compound & symmetry & method & formation energy [eV per atom] \\
\hline
La2ZnPdO6 & P21/c & DFT (PBE) & -2.16 \\